Crystal; Space group; Theory; Remark; Bulk-to-shear modulus ratio; Longitudinal wave velocity [km s⁻¹]; S-wave velocity VS [km s⁻¹]; Average acoustic velocity [km s⁻¹]; Debye characteristic temperature [K]; κph,min [W/m·K]
SrAgSi2; Cmcm; r²SCAN; metallic, and in good metals electrons carry most of the heat; 1.45; 5.21; 3.12; 3.46; 372; 0.83
sodium copper sulfide Na2Cu4S3; C2/m; r²SCAN; -; 2.42; 4.40; 2.27; 2.54; 298; 0.77
Zn-Al compound Zn3Al; Pmmm; r²SCAN; metallic, and in good metals electrons carry most of the heat; 6.26; 4.13; 1.50; 1.70; 206; 0.66
Zr-Fe-Co compound Zr5Fe4Co; P4/mmm; r²SCAN; metallic, and in good metals electrons carry most of the heat; 2.32; 5.25; 2.75; 3.08; 362; 0.93
Fe-Co-Zn compound Fe5Co6Zn; Immm; r²SCAN; metallic, and in good metals electrons carry most of the heat; 1.79; 6.53; 3.69; 4.11; 544; 1.5
Sr-Y compound SrY8; Fmmm; r²SCAN; metallic, and in good metals electrons carry most of the heat; 1.97; 3.72; 2.05; 2.28; 207; 0.41
lanthanum scandium silicide La2ScSi2; P4/mbm; r²SCAN; metallic, and in good metals electrons carry most of the heat; 1.48; 5.24; 3.12; 3.46; 349; 0.74
CsKSnSeS2; C2/m; r2SCAN+rVV10; -; 2.85; 2.64; 1.29; 1.45; 134; 0.28
Sr2La2CuTi3O12; P4/mmm; r²SCAN; -; 1.96; 6.36; 3.50; 3.90; 499; 1.4
Y2InS; R-3m; r2SCAN+rVV10; metallic, and in good metals electrons carry most of the heat; 1.89; 4.85; 2.70; 3.01; 307; 0.67
calcium aluminum telluride CaAl2Te4; I422; r2SCAN+rVV10; -; 2.03; 3.37; 1.84; 2.05; 194; 0.39
Nb-Ni-Cu compound Nb2NiCu; P4/mmm; r²SCAN; metallic, and in good metals electrons carry most of the heat; 3.86; 5.35; 2.35; 2.65; 324; 0.94
Sc-Co-Ga compound ScCoGa; P-62m; r²SCAN; metallic, and in good metals electrons carry most of the heat; 2.29; 5.23; 2.75; 3.07; 368; 0.96
calcium platinum silicide Ca3Pt4Si4; Immm; r²SCAN; metallic, and in good metals electrons carry most of the heat; 3.05; 4.46; 2.13; 2.40; 266; 0.68
C15 PuAl2; -; r²SCAN; metallic, and in good metals electrons carry most of the heat; 1.44; 4.26; 2.56; 2.83; 311; 0.71
chromium tungsten oxide CrWO4; P21/c; r2SCAN+U; -; 2.09; 7.13; 3.85; 4.30; 581; 1.7
Nb-Rh-Pd compound Nb2RhPd; P4/mmm; r²SCAN; metallic, and in good metals electrons carry most of the heat; 2.81; 5.58; 2.74; 3.07; 364; 0.97
manganese gallium iridium oxide MnGaIrO6; C2/c; r2SCAN+U; -; 1.78; 5.97; 3.38; 3.76; 515; 1.5
Ti2Te3; R-3; r2SCAN+rVV10; metallic, and in good metals electrons carry most of the heat; 1.29; 4.10; 2.53; 2.79; 284; 0.59
Ca-Mg-Cu compound CaMg3Cu; Cmmm; r²SCAN; metallic, and in good metals electrons carry most of the heat; 1.79; 5.26; 2.98; 3.31; 347; 0.77
Fe3Co3Si2; R3m; r²SCAN; metallic, and in good metals electrons carry most of the heat; 1.92; 7.31; 4.05; 4.51; 607; 1.8
cadmium indium iodide CdIn4I6; P4/mnc; r2SCAN+rVV10; -; 1.79; 2.39; 1.35; 1.51; 136; 0.26
Sr4O(SeO3)Se2; Pm; r²SCAN; -; 2.32; 4.25; 2.22; 2.49; 264; 0.61
Pd-Zn compound Pd5Zn3; Cmmm; r²SCAN; metallic, and in good metals electrons carry most of the heat; 3.34; 4.64; 2.15; 2.42; 297; 0.85
Pd-Pt-Zn compound Pd3Pt4Zn; C2/m; r²SCAN; metallic, and in good metals electrons carry most of the heat; 3.72; 4.30; 1.91; 2.16; 261; 0.75
Sr-Zn-Ga compound Sr5ZnGa2; I4/mcm; r²SCAN; metallic, and in good metals electrons carry most of the heat; 1.98; 3.26; 1.79; 2.00; 180; 0.35
NiMn3(PO4)4; Pm; r2SCAN+U; metallic, and in good metals electrons carry most of the heat; 1.17; 6.13; 3.87; 4.26; 569; 1.6
Y-Ni-Al compound Y8NiAl3; P63mc; r²SCAN; metallic, and in good metals electrons carry most of the heat; 1.87; 4.59; 2.56; 2.85; 286; 0.61
tantalum ruthenium germanide Ta5Ru6Ge; Immm; r²SCAN; metallic, and in good metals electrons carry most of the heat; 2.81; 5.25; 2.58; 2.90; 347; 0.94
Zr-Zn-In compound Zr2ZnIn3; Cmmm; r²SCAN; metallic, and in good metals electrons carry most of the heat; 1.70; 4.65; 2.67; 2.96; 321; 0.73
La3Fe2B2N3; I4/mmm; r²SCAN; metallic, and in good metals electrons carry most of the heat; 2.03; 5.81; 3.17; 3.54; 433; 1.1
Sr2PdCuP2; P-6m2; r²SCAN; metallic, and in good metals electrons carry most of the heat; 1.74; 5.06; 2.88; 3.21; 344; 0.78